Computed values

Formula  Space group  Case  Functional  Minimum H-C distance [Å]  H offset from the nearest ideal C position [Å]  Jump length λ of the hydrogen atom [Å]
titanium carbosilicide  No. 194  interstitial H diffusion, at the highest-energy saddle point for 3D diffusion, H coordinated by 1 C  r2SCAN  1.12  1.03  1.38